Calculated properties

1. Sn₆AsP₅ in Cm, No. 8: rVV10 Hill shear modulus 21.10 GPa, E_Hill 52.50 GPa, highest Gamma-point phonon wavenumber of the calculated cell 291.0 cm^-1, energy of mixing ΔE_mix (reference states: SnP and SnAs, both in space group C2/m) 1.975 meV per atom, Poisson's ratio νH in the Hill approximation 0.244
2. Mg₂Pt₆C in Fm-3m, No. 225: PET-MAD-S 1.6 (machine-learned potential) Hill shear modulus 53.40 GPa, E_Hill 144.5 GPa, elastic modulus C11 241.5 GPa, elastic modulus C12 125.3 GPa, elastic modulus C44 50.48 GPa, Poisson's ratio νH in the Hill approximation 0.353
3. ZrNb2Pd3Zn6 in Imm2: PET-MAD-S 1.6 (machine-learned potential) Hill shear modulus 35.18 GPa, E_Hill 97.40 GPa, Poisson's ratio νH in the Hill approximation 0.384, longitudinal wave velocity of the polycrystalline aggregate 4.591 km s⁻¹, polycrystalline shear wave velocity 1.991 km s⁻¹, ΘD (elastic) 269.1 K
4. Al3BP2As2 in Pmm2: GFN1-xTB (tight binding) Hill shear modulus 32.92 GPa, E_Hill 87.23 GPa, Poisson's ratio νH in the Hill approximation 0.325, empirically estimated Vickers hardness 4.970 GPa, longitudinal wave velocity of the polycrystalline aggregate 6.207 km s⁻¹, polycrystalline shear wave velocity 3.159 km s⁻¹
5. Zr₂CoRh in P4/mmm, No. 123: MACE-MPA-0 (machine-learned potential) Hill shear modulus 30.85 GPa, E_Hill 86.29 GPa, elastic modulus C11 183.9 GPa, elastic modulus C12 119.2 GPa, elastic modulus C13 123.5 GPa, elastic modulus C33 173.3 GPa
6. HfTiN₂O in I4mm, No. 107: PET-OMAD-S (machine-learned potential) Hill shear modulus 39.67 GPa, E_Hill 110.1 GPa, elastic modulus C11 202.4 GPa, elastic modulus C12 146.3 GPa, elastic modulus C13 132.5 GPa, elastic modulus C33 253.3 GPa
7. MgB2S4 in I4/m: PET-OMat-S+D3(BJ) (machine-learned potential) Hill shear modulus 26.49 GPa, E_Hill 66.89 GPa, elastic modulus C11 71.86 GPa, elastic modulus C12 33.26 GPa, elastic modulus C13 14.22 GPa, elastic modulus C33 172.8 GPa
8. Sr₃Ca₃As₄P₂ in P-62m, No. 189: PET-OMAD-S (machine-learned potential) Hill shear modulus 25.51 GPa, E_Hill 64.72 GPa, elastic modulus C11 76.01 GPa, elastic modulus C12 32.48 GPa, elastic modulus C13 29.56 GPa, elastic modulus C33 84.07 GPa
9. Sr₂Ca₂Mg₂SbAsP₂ in Cm, No. 8: DFT-PBEsol Hill shear modulus 31.37 GPa, E_Hill 76.44 GPa, highest Gamma-point phonon wavenumber of the calculated cell 303.6 cm^-1, energy of mixing ΔE_mix (reference states: Sr₂Ca₂Mg₂AsP₃ and Sr₂Ca₂Mg₂Sb₃As, both in space group Cm) 11.99 meV per atom, Poisson's ratio νH in the Hill approximation 0.219, longitudinal wave velocity of the polycrystalline aggregate 4.920 km s⁻¹
10. Ag₂GaBO₄ in I-4, No. 82: MACE-MPA-0+D3(BJ) (machine-learned potential) Hill shear modulus 29.31 GPa, E_Hill 81.89 GPa, elastic modulus C11 190.5 GPa, elastic modulus C12 120.5 GPa, elastic modulus C13 115.0 GPa, elastic modulus C33 138.3 GPa
11. BaSrZnMoO₆ in F-43m, No. 216: LDA+U Hill shear modulus 74.42 GPa, E_Hill 193.4 GPa, elastic modulus C11 247.1 GPa, elastic modulus C12 117.7 GPa, elastic modulus C44 81.69 GPa
12. Cd₂PbZnSe₄ in I-42m, No. 121: PET-OMAD-S+D3(BJ) (machine-learned potential) Hill shear modulus 4.75 GPa, E_Hill 13.81 GPa, elastic modulus C11 64.14 GPa, elastic modulus C12 48.38 GPa, elastic modulus C13 44.66 GPa, elastic modulus C33 46.99 GPa
13. BaSrICl3 in R3m: SevenNet-l3i5 (machine-learned potential) Hill shear modulus 6.47 GPa, E_Hill 17.13 GPa, highest Gamma-point phonon wavenumber of the calculated cell 177.4 cm^-1, Poisson's ratio νH in the Hill approximation 0.325, longitudinal wave velocity of the polycrystalline aggregate 2.678 km s⁻¹, polycrystalline shear wave velocity 1.365 km s⁻¹
14. Cs₂Li₄AsSb in Pmm2, No. 25: PBEsol+D3(BJ)+SOC Hill shear modulus 12.55 GPa, E_Hill 31.50 GPa, Poisson's ratio νH in the Hill approximation 0.255, longitudinal wave velocity of the polycrystalline aggregate 3.141 km s⁻¹, polycrystalline shear wave velocity 1.801 km s⁻¹
15. ZrPdSn in P63mc: MACE-MPA-0 (machine-learned potential) Hill shear modulus 48.03 GPa, E_Hill 124.3 GPa, elastic modulus C11 210.3 GPa, elastic modulus C12 120.4 GPa, elastic modulus C13 72.18 GPa, elastic modulus C33 88.44 GPa
16. BaCaCdSb₂ in Cmc2₁, No. 36: SevenNet-0 (machine-learned potential) Hill shear modulus 11.13 GPa, E_Hill 29.72 GPa, Poisson's ratio νH in the Hill approximation 0.335, longitudinal wave velocity of the polycrystalline aggregate 2.933 km s⁻¹, polycrystalline shear wave velocity 1.462 km s⁻¹, ΘD (elastic) 150.8 K